First-principles data

When La$_{6}$AsS$_{5}$ [C2/m, monoclinic] is calculated with r2SCAN+rVV10, the nearest neighbours (La–S) is 2.94 Å and the nearest neighbours (La–As) is 2.99 Å.
We ran DFT (r2SCAN) on Ag$_{2}$Cu$_{2}$TeO$_{6}$ [C2/m, monoclinic] and found that its nearest neighbours (Te–O) is 1.94 Å, its nearest neighbours (Cu–O) is 1.97 Å and its nearest neighbours (Ag–O) is 2.14 Å.